CaHfO3 perovskite, +2% biaxial strain in the (110) film plane, Pnma symmetry, axes of the pseudocubic cell with a ≤ b
functional: PBEsol
remark: the same calculation in r2SCAN+rVV10 missed its lab check; r2SCAN+rVV10 missed a lab check of how strain shifts anatase's soft mode
soft-mode frequency ωs in the a direction: 165 1/cm
soft-mode frequency (E ∥ b): 165 1/cm
wavenumber of the soft transverse optical phonon polarised along c: 80 1/cm
soft-mode fraction of the ionic dielectric constant along a: 0.11
fractional soft-mode contribution to ε_ion along b: 0.11
soft-mode fraction of the ionic dielectric constant along c: 0.43

anatase TiO2, (001) film clamped to the lattice of SrRuO3, space group P41212, the ideal anatase cell's axes a ≤ b
functional: PBEsol
remark: the same calculation in r2SCAN+rVV10 missed its lab check; r2SCAN+rVV10 missed a lab check of how strain shifts anatase's soft mode
soft-mode frequency ωs in the a direction: 202 1/cm
soft-mode frequency (E ∥ b): 202 1/cm
wavenumber of the soft transverse optical phonon polarised along c: 87 1/cm
soft-mode fraction of the ionic dielectric constant along a: 0.48
fractional soft-mode contribution to ε_ion along b: 0.48
soft-mode fraction of the ionic dielectric constant along c: 0.72

oxygen-deficient Al-doped rutile TiO2 (2 Ti-site Al and 1 O vacancy in 8 f.u.), most stable configuration found, (110)-oriented film at 50% of the strain needed to lattice-match IrO2, Cm symmetry, axes of the ideal rutile cell (a ≤ b)
functional: PBEsol
remark: the same calculation in r2SCAN+rVV10 missed its lab check; the cell is polar, so this may be a frozen ferroelectric's response; r2SCAN+rVV10 missed a lab check of how strain shifts anatase's soft mode; undoped rutile TiO2 comes out much too soft
soft-mode frequency ωs in the a direction: 254 1/cm
soft-mode frequency (E ∥ b): 254 1/cm
wavenumber of the soft transverse optical phonon polarised along c: 125 1/cm
soft-mode fraction of the ionic dielectric constant along a: 0.22
fractional soft-mode contribution to ε_ion along b: 0.22
soft-mode fraction of the ionic dielectric constant along c: 0.66

perovskite SrHfO3 with 2 Ga for Hf and 1 O vacancy in 8 formula units, lowest arrangement found, stress-free, space group Amm2, pseudocubic axes a ≤ b ≤ c
functional: LDA
remark: the same calculation in r2SCAN+rVV10 missed its lab check; its symmetry isn't settled
soft-mode frequency ωs in the a direction: 69 1/cm
soft-mode frequency (E ∥ b): 69 1/cm
wavenumber of the soft transverse optical phonon polarised along c: 129 1/cm
soft-mode fraction of the ionic dielectric constant along a: 0.16
fractional soft-mode contribution to ε_ion along b: 0.16
soft-mode fraction of the ionic dielectric constant along c: 0.20

Ta-substituted SrHfO3 perovskite (2 Ta replacing Hf, 1 Sr vacancy, 8-f.u. cell), lowest-energy configuration found, zero stress, space group P1, pseudocubic axes with a ≤ b ≤ c
functional: r2SCAN+rVV10
remark: this method missed its lab check; the cell is polar, so this may be a frozen ferroelectric's response
soft-mode frequency ωs in the a direction: 195 1/cm
soft-mode frequency (E ∥ b): 217 1/cm
wavenumber of the soft transverse optical phonon polarised along c: 207 1/cm
soft-mode fraction of the ionic dielectric constant along a: 0.20
fractional soft-mode contribution to ε_ion along b: 0.14
soft-mode fraction of the ionic dielectric constant along c: 0.13

anatase TiO2 supercell of 16 formula units with 4 O replaced by F and 1 Ti vacancy, relaxed to zero stress, lowest-energy configuration sampled, SG C2, axes as in ideal anatase, a ≤ b
functional: LDA
remark: the same calculation in r2SCAN+rVV10 missed its lab check
soft-mode frequency ωs in the a direction: 255 1/cm
soft-mode frequency (E ∥ b): 255 1/cm
wavenumber of the soft transverse optical phonon polarised along c: 337 1/cm
soft-mode fraction of the ionic dielectric constant along a: 0.16
fractional soft-mode contribution to ε_ion along b: 0.16
soft-mode fraction of the ionic dielectric constant along c: 0.32

rutile TiO2/HfO2 (001) superlattice, 3 and 1 cation planes in turn, stress-free, space group Imma, the ideal rutile cell's axes a ≤ b
functional: LDA
remark: the same calculation in r2SCAN+rVV10 missed its lab check; undoped rutile TiO2 comes out much too soft
soft-mode frequency ωs in the a direction: 179 1/cm
soft-mode frequency (E ∥ b): 179 1/cm
wavenumber of the soft transverse optical phonon polarised along c: 64 1/cm
soft-mode fraction of the ionic dielectric constant along a: 0.64
fractional soft-mode contribution to ε_ion along b: 0.64
soft-mode fraction of the ionic dielectric constant along c: 0.35

rocksalt SrO, stress-free, space group Fm-3m, pseudocubic axes a ≤ b ≤ c
functional: LDA
remark: the same calculation in r2SCAN+rVV10 missed its lab check
soft-mode frequency ωs in the a direction: 216 1/cm
soft-mode frequency (E ∥ b): 216 1/cm
wavenumber of the soft transverse optical phonon polarised along c: 216 1/cm
soft-mode fraction of the ionic dielectric constant along a: 1
fractional soft-mode contribution to ε_ion along b: 1
soft-mode fraction of the ionic dielectric constant along c: 1

perovskite SrTiO3:Ba (3 Ba_Sr per 8 f.u.), one fully relaxed SQS supercell, Cm symmetry, apc ≤ bpc ≤ cpc
functional: PBEsol
remark: the same calculation in r2SCAN+rVV10 missed its lab check; the cell is polar, so this may be a frozen ferroelectric's response; omits the quantum motion that keeps real SrTiO3 non-polar
soft-mode frequency ωs in the a direction: 91 1/cm
soft-mode frequency (E ∥ b): 93 1/cm
wavenumber of the soft transverse optical phonon polarised along c: 93 1/cm
soft-mode fraction of the ionic dielectric constant along a: 0.22
fractional soft-mode contribution to ε_ion along b: 0.13
soft-mode fraction of the ionic dielectric constant along c: 0.13

Pb/F co-substituted anatase TiO2 with 1 Pb on the Ti sublattice and 2 F on the O sublattice per 8 f.u., energetically most favorable arrangement found, stress-free (P-42m), referred to the ideal anatase cell with a ≤ b
functional: PBEsol
remark: the same calculation in r2SCAN+rVV10 missed its lab check
soft-mode frequency ωs in the a direction: 66 1/cm
soft-mode frequency (E ∥ b): 66 1/cm
wavenumber of the soft transverse optical phonon polarised along c: 102 1/cm
soft-mode fraction of the ionic dielectric constant along a: 0.12
fractional soft-mode contribution to ε_ion along b: 0.12
soft-mode fraction of the ionic dielectric constant along c: 0.12

perovskite SrZrO3, (110) film at 0% biaxial strain, space group P-1, pseudocubic axes a ≤ b
functional: PBEsol
remark: the same calculation in r2SCAN+rVV10 missed its lab check; r2SCAN+rVV10 missed a lab check of how strain shifts anatase's soft mode
soft-mode frequency ωs in the a direction: 111 1/cm
soft-mode frequency (E ∥ b): 142 1/cm
wavenumber of the soft transverse optical phonon polarised along c: 142 1/cm
soft-mode fraction of the ionic dielectric constant along a: 0.35
fractional soft-mode contribution to ε_ion along b: 0.16
soft-mode fraction of the ionic dielectric constant along c: 0.15

(Zn, W) co-doped rutile TiO2 with 1 Zn and 1 W on Ti sites in 8 formula units, most stable ordering identified (Cm), optimized at zero stress, undistorted rutile axes labeled so that a ≤ b
functional: r2SCAN+rVV10
remark: this method missed its lab check; functionals give different space groups; the cell is polar, so this may be a frozen ferroelectric's response; undoped rutile TiO2 comes out much too soft
soft-mode frequency ωs in the a direction: 24 1/cm
soft-mode frequency (E ∥ b): 24 1/cm
wavenumber of the soft transverse optical phonon polarised along c: 128 1/cm
soft-mode fraction of the ionic dielectric constant along a: 0.62
fractional soft-mode contribution to ε_ion along b: 0.62
soft-mode fraction of the ionic dielectric constant along c: 0.22

perovskite SrTiO3 with 1 Y for Ti and 1 F for O in 8 formula units, lowest arrangement found, stress-free, space group P1, pseudocubic axes a ≤ b ≤ c
functional: LDA
remark: the same calculation in r2SCAN+rVV10 missed its lab check; the cell is polar, so this may be a frozen ferroelectric's response; omits the quantum motion that keeps real SrTiO3 non-polar
soft-mode frequency ωs in the a direction: 201 1/cm
soft-mode frequency (E ∥ b): 212 1/cm
wavenumber of the soft transverse optical phonon polarised along c: 142 1/cm
soft-mode fraction of the ionic dielectric constant along a: 0.30
fractional soft-mode contribution to ε_ion along b: 0.27
soft-mode fraction of the ionic dielectric constant along c: 0.13

anatase TiO2 with 1 Hf for Ti in 8 formula units, (001) film at +2% biaxial strain, space group P2, the ideal anatase cell's axes a ≤ b
functional: PBEsol
remark: the same calculation in r2SCAN+rVV10 missed its lab check; the cell is polar, so this may be a frozen ferroelectric's response; r2SCAN+rVV10 missed a lab check of how strain shifts anatase's soft mode
soft-mode frequency ωs in the a direction: 51 1/cm
soft-mode frequency (E ∥ b): 51 1/cm
wavenumber of the soft transverse optical phonon polarised along c: 113 1/cm
soft-mode fraction of the ionic dielectric constant along a: 0.10
fractional soft-mode contribution to ε_ion along b: 0.10
soft-mode fraction of the ionic dielectric constant along c: 0.18

rutile TiO2 with 1 Ti replaced by Zr in a supercell of 8 formula units, pseudomorphic (110) layer on IrO2, SG P1, ideal rutile axes a ≤ b
functional: r2SCAN+rVV10
remark: this method missed its lab check; for one orientation of the dopants; the cell is polar, so this may be a frozen ferroelectric's response; r2SCAN+rVV10 missed a lab check of how strain shifts anatase's soft mode; undoped rutile TiO2 comes out much too soft
soft-mode frequency ωs in the a direction: 32 1/cm
soft-mode frequency (E ∥ b): 60 1/cm
wavenumber of the soft transverse optical phonon polarised along c: 32 1/cm
soft-mode fraction of the ionic dielectric constant along a: 0.19
fractional soft-mode contribution to ε_ion along b: 0.20
soft-mode fraction of the ionic dielectric constant along c: 0.53

rutile-phase TiO2 doped substitutionally with 1 Al in place of Ti and interstitially with 1 H per 8 formula units, most stable structure found, P1 symmetry, (110) film epitaxially constrained to SnO2, axes referred to ideal rutile with a ≤ b
functional: PBEsol
remark: the same calculation in r2SCAN+rVV10 missed its lab check; the cell is polar, so this may be a frozen ferroelectric's response; r2SCAN+rVV10 missed a lab check of how strain shifts anatase's soft mode; undoped rutile TiO2 comes out much too soft
soft-mode frequency ωs in the a direction: 120 1/cm
soft-mode frequency (E ∥ b): 55 1/cm
wavenumber of the soft transverse optical phonon polarised along c: 85 1/cm
soft-mode fraction of the ionic dielectric constant along a: 0.13
fractional soft-mode contribution to ε_ion along b: 0.28
soft-mode fraction of the ionic dielectric constant along c: 0.14

(Al + F)-doped rutile TiO2 (8-f.u. cell, 2 Ti replaced with Al, 2 O replaced with F), most stable ordering identified (Cm), optimized at zero stress, undistorted rutile axes labeled so that a ≤ b
functional: PBEsol
remark: the same calculation in r2SCAN+rVV10 missed its lab check; undoped rutile TiO2 comes out much too soft
soft-mode frequency ωs in the a direction: 96 1/cm
soft-mode frequency (E ∥ b): 96 1/cm
wavenumber of the soft transverse optical phonon polarised along c: 142 1/cm
soft-mode fraction of the ionic dielectric constant along a: 0.24
fractional soft-mode contribution to ε_ion along b: 0.24
soft-mode fraction of the ionic dielectric constant along c: 0.51

rutile TiO2 with 2 Sc for Ti and 2 Cl for O in 8 formula units, lowest arrangement found, stress-free, space group Imma, the ideal rutile cell's axes a ≤ b
functional: PBEsol
remark: the same calculation in r2SCAN+rVV10 missed its lab check; its symmetry isn't settled; undoped rutile TiO2 comes out much too soft
soft-mode frequency ωs in the a direction: 13 1/cm
soft-mode frequency (E ∥ b): 13 1/cm
wavenumber of the soft transverse optical phonon polarised along c: 41 1/cm
soft-mode fraction of the ionic dielectric constant along a: 0.85
fractional soft-mode contribution to ε_ion along b: 0.85
soft-mode fraction of the ionic dielectric constant along c: 0.25

perovskite SrTiO3:C (1 C_Ti per 8 f.u.), stress-free, space group P1, pseudocubic axes a ≤ b ≤ c
functional: LDA
remark: the same calculation in r2SCAN+rVV10 missed its lab check; the cell is polar, so this may be a frozen ferroelectric's response; omits the quantum motion that keeps real SrTiO3 non-polar
soft-mode frequency ωs in the a direction: 151 1/cm
soft-mode frequency (E ∥ b): 107 1/cm
wavenumber of the soft transverse optical phonon polarised along c: 109 1/cm
soft-mode fraction of the ionic dielectric constant along a: 0.16
fractional soft-mode contribution to ε_ion along b: 0.12
soft-mode fraction of the ionic dielectric constant along c: 0.13

perovskite SrTiO3 with 1 La for Sr and 1 Al for Ti in 4 formula units, lowest arrangement found, (111) film at +2% biaxial strain, space group P1, pseudocubic axes a ≤ b ≤ c
functional: r2SCAN+rVV10
remark: this method missed its lab check; functionals disagree on how polar it is; for one orientation of the dopants; the cell is polar, so this may be a frozen ferroelectric's response; r2SCAN+rVV10 missed a lab check of how strain shifts anatase's soft mode; omits the quantum motion that keeps real SrTiO3 non-polar
soft-mode frequency ωs in the a direction: 68 1/cm
soft-mode frequency (E ∥ b): 68 1/cm
wavenumber of the soft transverse optical phonon polarised along c: 128 1/cm
soft-mode fraction of the ionic dielectric constant along a: 0.19
fractional soft-mode contribution to ε_ion along b: 0.12
soft-mode fraction of the ionic dielectric constant along c: 0.40

TiO2 in its rutile form, (111) thin film strained to match WO2 in plane, space group C2/c, a ≤ b in the ideal rutile setting
functional: PBEsol
remark: the same calculation in r2SCAN+rVV10 missed its lab check; r2SCAN+rVV10 missed a lab check of how strain shifts anatase's soft mode; undoped rutile TiO2 comes out much too soft
soft-mode frequency ωs in the a direction: 128 1/cm
soft-mode frequency (E ∥ b): 128 1/cm
wavenumber of the soft transverse optical phonon polarised along c: 94 1/cm
soft-mode fraction of the ionic dielectric constant along a: 0.12
fractional soft-mode contribution to ε_ion along b: 0.12
soft-mode fraction of the ionic dielectric constant along c: 0.29

perovskite SrTiO3:Ca (4 Ca_Sr per 8 f.u.), one quasi-random cell, (110) film clamped to the lattice of SrRuO3, space group P1, pseudocubic axes a ≤ b
functional: r2SCAN+rVV10
remark: this method missed its lab check; the perovskite cell's tilts and polarity may come from its cation order; functionals give different space groups; for one orientation of the dopants; the cell is polar, so this may be a frozen ferroelectric's response; r2SCAN+rVV10 missed a lab check of how strain shifts anatase's soft mode; omits the quantum motion that keeps real SrTiO3 non-polar
soft-mode frequency ωs in the a direction: 41 1/cm
soft-mode frequency (E ∥ b): 129 1/cm
wavenumber of the soft transverse optical phonon polarised along c: 41 1/cm
soft-mode fraction of the ionic dielectric constant along a: 0.13
fractional soft-mode contribution to ε_ion along b: 0.13
soft-mode fraction of the ionic dielectric constant along c: 0.92

periodic (001) heterostructure of alternating SrTiO3 and BaTiO3 perovskite layers, 3 and 1 cation planes in turn, stress-free, space group Pc, pseudocubic axes a ≤ b
functional: PBEsol
remark: the same calculation in r2SCAN+rVV10 missed its lab check; the cell is polar, so this may be a frozen ferroelectric's response; omits the quantum motion that keeps real SrTiO3 non-polar
soft-mode frequency ωs in the a direction: 95 1/cm
soft-mode frequency (E ∥ b): 95 1/cm
wavenumber of the soft transverse optical phonon polarised along c: 35 1/cm
soft-mode fraction of the ionic dielectric constant along a: 0.26
fractional soft-mode contribution to ε_ion along b: 0.26
soft-mode fraction of the ionic dielectric constant along c: 0.13

Ruddlesden-Popper Sr3Zr2O7, stress-free, space group Cmc21, the ideal Ruddlesden-Popper cell's axes a ≤ b
functional: r2SCAN+rVV10
remark: this method missed its lab check
soft-mode frequency ωs in the a direction: 133 1/cm
soft-mode frequency (E ∥ b): 133 1/cm
wavenumber of the soft transverse optical phonon polarised along c: 158 1/cm
soft-mode fraction of the ionic dielectric constant along a: 0.21
fractional soft-mode contribution to ε_ion along b: 0.21
soft-mode fraction of the ionic dielectric constant along c: 0.14